First-principles data

Formula, Space group, Case, Method, Remark, Result
CuRbSe, "P6_3/mmc, hexagonal", -, DFT (PBEsol), -, Hill shear modulus 23.99 GPa; Hill-averaged Young's modulus 59.93 GPa; C11 98.00 GPa; C12 37.17 GPa; C13 14.59 GPa
BaGa2Ge2La, "P-3m1, trigonal", -, PET-OMat-S (machine-learned potential), without LO-TO splitting, maximum zone-center phonon frequency (no LO-TO splitting) 225 cm^-1
Ga3N2P, "P31m, trigonal", -, LAK, -, volume 14.5 A^3/atom
B2BaGeO6, "R-3, rhombohedral", -, DFT-LDA, -, CBM effective mass 1.24 m0
HMg2N, "R-3m, rhombohedral", -, HSE06 hybrid DFT, -, calculated minimum vertical band gap 2.984 eV
O2SY2, "P6_3/mmc, hexagonal", -, DFT (PBEsol), -, formation enthalpy -3.31 eV/atom
ordered W0.25Mo0.75, "Cmmm, orthorhombic", -, PBEsol+DMFT, -, largest long-lived d-shell local moment in the paramagnetic state 0.061 Bohr magnetons; largest instantaneous d-shell moment m_inst 1.750 Bohr magnetons; effective mass enhancement 1.077
Ga3AlN3Sb, Cm, -1.2% biaxial strain in the (001) plane, DFT (PBEsol), -, lowest optical phonon frequency at Γ (imaginary shown as negative) 109.0 cm^-1
Zn3AsCl2I, Pm, -, GLLB-SC, -, CBM effective mass 0.23 m0
Ba2SbAsO7, Imma, -, r2SCAN meta-GGA, -, harmonic average of the effective mass of holes over crystal directions 1.439 m0; ω_max(Γ) of the simulation cell 759.2 cm^-1
In2Au3Sb5, R3m, -, mTASK, -, DOS within ~0.2 eV of EF 0.462 states/eV per atom
MgPPd5, "P4/mmm, tetragonal", -, HSE06 hybrid DFT, doubtful: it includes the strain energy of another functional's geometry, formation enthalpy -0.77 eV/atom